Simulation summary

Calculations on GaAl2P3 in I-4m2 (-2% biaxial strain in the (001) plane) with GFN1-xTB (tight binding) yield a volume of 21.3 Å³ per atom.
With PET-OMat-S (machine-learned potential), we obtain for Cd3SnTe4 in No. 121 (remark: doubtful: the cell is unstable against strain in DFT) a bulk modulus of 32 GPa.